Computed values

Crystal	Space group	System	lab value	Method	Theoretical Eg [eV]
BeTe	F-43m	+1.6% biaxial strain in the (111) plane, other dimensions held	unstrained BeTe (zinc blende, F-43m): band gap = 2.8 eV (300 K, indirect, optical reflection)	r2SCAN meta-GGA	2.4